DFT results

Calculations on TaMoS3Te (#156) with PBEsol+DMFT yield a largest lasting moment of a d shell in the paramagnet of 0.077 μB, a largest instantaneous moment of a d shell of 1.744 μB and a mass enhancement of the quasiparticles of 1.008.

Calculations on Ag3PdNi (P2/m) with PBEsol+DMFT yield a largest lasting moment of a d shell in the paramagnet of 0.527 μB, a largest instantaneous moment of a d shell of 1.022 μB and a mass enhancement of the quasiparticles of 2.581.

Calculations on ZrTiN2 (P4/mmm) with PBEsol+DMFT yield a largest lasting moment of a d shell in the paramagnet of 0.146 μB, a largest instantaneous moment of a d shell of 1.451 μB and a mass enhancement of the quasiparticles of 1.191.

With PBEsol+DMFT, we obtain for HfPdGa (#187) a largest lasting moment of a d shell in the paramagnet of 0.000 μB, a largest instantaneous moment of a d shell of 0.807 μB and a mass enhancement of the quasiparticles of 1.008.

With PBEsol+DMFT, we obtain for Ti4ZnCoN2 (Amm2) a largest lasting moment of a d shell in the paramagnet of 0.212 μB, a largest instantaneous moment of a d shell of 1.611 μB and a mass enhancement of the quasiparticles of 1.272.

With PBEsol+DMFT, we obtain for Ni2B (#140) (at 8 GPa) a largest lasting moment of a d shell in the paramagnet of 0.070 μB, a largest instantaneous moment of a d shell of 1.036 μB and a mass enhancement of the quasiparticles of 1.339.

Calculations on CrB-type TiB with PBEsol+DMFT yield a largest lasting moment of a d shell in the paramagnet of 0.121 μB, a largest instantaneous moment of a d shell of 1.573 μB and a mass enhancement of the quasiparticles of 1.142.

With PBEsol+DMFT, we obtain for SrCo2Al9 (#191) a largest lasting moment of a d shell in the paramagnet of 0.037 μB, a largest instantaneous moment of a d shell of 1.285 μB and a mass enhancement of the quasiparticles of 1.062.

With PBEsol+DMFT, we obtain for ZrRhAu2 (#123) a largest lasting moment of a d shell in the paramagnet of 0.069 μB, a largest instantaneous moment of a d shell of 1.197 μB and a mass enhancement of the quasiparticles of 1.032.

With PBEsol+DMFT, we obtain for Ti2GaN (#194) a largest lasting moment of a d shell in the paramagnet of 0.072 μB, a largest instantaneous moment of a d shell of 1.549 μB and a mass enhancement of the quasiparticles of 1.171.

Calculations on HfZrMoTe6 (#156) with PBEsol+DMFT yield a largest lasting moment of a d shell in the paramagnet of 0.744 μB, a largest instantaneous moment of a d shell of 2.038 μB and a mass enhancement of the quasiparticles of 1.301.

With PBEsol+DMFT, we obtain for CoN (#216) ([110] axis strained by -4.5%, remaining dimensions unchanged) a largest lasting moment of a d shell in the paramagnet of 0.238 μB, a largest instantaneous moment of a d shell of 1.608 μB and a mass enhancement of the quasiparticles of 1.401.

With PBEsol+DMFT, we obtain for CuAl2-type FeGe2 a largest lasting moment of a d shell in the paramagnet of 0.930 μB, a largest instantaneous moment of a d shell of 1.897 μB and a mass enhancement of the quasiparticles of 2.613.

With PBEsol+DMFT, we obtain for Bi2Pd (#139) a largest lasting moment of a d shell in the paramagnet of 0.016 μB, a largest instantaneous moment of a d shell of 0.688 μB and a mass enhancement of the quasiparticles of 1.008.

Calculations on Mo2B3 (#44) with PBEsol+DMFT yield a largest lasting moment of a d shell in the paramagnet of 0.040 μB, a largest instantaneous moment of a d shell of 1.717 μB and a mass enhancement of the quasiparticles of 1.072.

With PBEsol+DMFT, we obtain for HfTiSi (P4/nmm) a largest lasting moment of a d shell in the paramagnet of 0.268 μB, a largest instantaneous moment of a d shell of 1.653 μB and a mass enhancement of the quasiparticles of 1.223.

With PBEsol+DMFT, we obtain for CoRh (Amm2) (on the lattice of FeCo) (remark: doubtful: the result may owe much to the strain of another method's geometry) a largest lasting moment of a d shell in the paramagnet of 0.374 μB and a mass enhancement of the quasiparticles of 1.460.

With PBEsol+DMFT, we obtain for Ta2Ti2CN (#164) a largest lasting moment of a d shell in the paramagnet of 0.100 μB, a largest instantaneous moment of a d shell of 1.527 μB and a mass enhancement of the quasiparticles of 1.087.

Calculations on γ-TiAl (-3% axial strain in the [001] direction) with PBEsol+DMFT yield a largest lasting moment of a d shell in the paramagnet of 0.280 μB, a largest instantaneous moment of a d shell of 1.660 μB and a mass enhancement of the quasiparticles of 1.280.

Calculations on FePtNi (I4mm) with PBEsol+DMFT yield a largest lasting moment of a d shell in the paramagnet of 2.573 μB and a largest instantaneous moment of a d shell of 2.803 μB.

With PBEsol+DMFT, we obtain for MnSb2 (#140) a largest lasting moment of a d shell in the paramagnet of 3.217 μB and a largest instantaneous moment of a d shell of 3.444 μB.

Calculations on Ti3C2 (#160) with PBEsol+DMFT yield a largest lasting moment of a d shell in the paramagnet of 0.111 μB, a largest instantaneous moment of a d shell of 1.550 μB and a mass enhancement of the quasiparticles of 1.115.

Calculations on CrSnS2 (#166) with PBEsol+DMFT (remark: not the ground state) yield a largest lasting moment of a d shell in the paramagnet of 2.975 μB and a largest instantaneous moment of a d shell of 3.222 μB.

With PBEsol+DMFT, we obtain for HfVTi2S8 (#156) (at the lattice parameters of HfZrTi2S8) a largest lasting moment of a d shell in the paramagnet of 0.974 μB, a largest instantaneous moment of a d shell of 1.915 μB and a mass enhancement of the quasiparticles of 1.885.

Calculations on L12 CoPd3 with PBEsol+DMFT yield a largest lasting moment of a d shell in the paramagnet of 1.906 μB and a largest instantaneous moment of a d shell of 1.986 μB.

With PBEsol+DMFT, we obtain for Fe2Co (I4/mmm) (at 12 GPa) a largest lasting moment of a d shell in the paramagnet of 1.947 μB and a largest instantaneous moment of a d shell of 2.424 μB.

Calculations on B2 CoSi (+6.75% [001]/[110] shear strain) with PBEsol+DMFT yield a largest lasting moment of a d shell in the paramagnet of 0.257 μB, a largest instantaneous moment of a d shell of 1.313 μB and a mass enhancement of the quasiparticles of 1.449.

Calculations on CrMn2Ga (#225) (+2.4% biaxial strain in (001), no Poisson relaxation) with PBEsol+DMFT yield a largest lasting moment of a d shell in the paramagnet of 4.035 μB and a largest instantaneous moment of a d shell of 4.185 μB.

Calculations on Ta2W2Ru (#69) with PBEsol+DMFT yield a largest lasting moment of a d shell in the paramagnet of 0.131 μB, a largest instantaneous moment of a d shell of 1.510 μB and a mass enhancement of the quasiparticles of 1.070.

With PBEsol+DMFT, we obtain for Rb2LiRhBr6 (#164) (+1% axial strain in the [11-20] direction) a largest lasting moment of a d shell in the paramagnet of 0.018 μB and a largest instantaneous moment of a d shell of 1.119 μB.

Calculations on Hf2VCN2 (Imm2) with PBEsol+DMFT (remark: not the ground state) yield a largest lasting moment of a d shell in the paramagnet of 0.857 μB, a largest instantaneous moment of a d shell of 1.934 μB and a mass enhancement of the quasiparticles of 1.979.

With PBEsol+DMFT, we obtain for Y2Ni2Sn (#71) a largest lasting moment of a d shell in the paramagnet of 0.051 μB, a largest instantaneous moment of a d shell of 0.987 μB and a mass enhancement of the quasiparticles of 1.122.